First-principles data

Within r2SCAN, face-centered cubic Ru is found to have a longitudinal sound speed in the polycrystalline material of 6.921 km s⁻¹, a transverse acoustic velocity vT in polycrystalline form of 3.955 km s⁻¹ and a θD from the mean sound velocity of 548.1 K. Measurements on Ru (A3, P63/mmc) find a Debye temperature of 580 K. Measurements on Ru (P63/mmc) find a longitudinal speed of sound of 6728 m/s (polycrystal, 293 K). Measurements on Ru (hcp, P63/mmc) find a transverse speed of sound of 3740 m/s.

Within r2SCAN, Sc2RuPt (space group P4/mmm) (remark: without LO-TO splitting) is found to have a maximum zone-center phonon frequency (no LO-TO splitting) of 334 cm⁻¹.

Within rev-vdW-DF2, Hf2N4NbV (space group P3m1, no. 156) (remark: doubtful: it includes the strain energy of another functional's geometry) is found to have an E_form of -1.62 eV per atom.

ordered Mg0.4Zn0.6O (space group R3m, no. 160) was studied in r2SCAN (remark: without LO-TO splitting), where its maximum zone-center phonon frequency (no LO-TO splitting) equals 634 cm⁻¹.

Within vdW-DF3-opt2, HfAlSe (space group P4/nmm) is found to have an average DOS within approximately ±0.2 eV of the Fermi level of 0.439 states/eV per atom.

Within BEEF-vdW, Ag5Ba2BiS3Se3 (space group Cm, no. 8) is found to have a theoretical electronic band gap of 1.21 eV.

InRbSe (space group Cmcm, no. 63) was studied in HSE06, where its theoretical lowest direct bandgap equals 0.415 eV.

Ca3Hf2O7 (space group I4/mmm, no. 139) was studied in SevenNet-0 (machine-learned potential), where its E_form equals -3.23 eV per atom.